First-principles data

tetragonal AcMoO4 (I41/a) | r2SCAN+U | volume: 15.4 Å³/atom
Hf3Pd2Al4 (C2/m) | r2SCAN meta-GGA | volume: 17.3 Å³/atom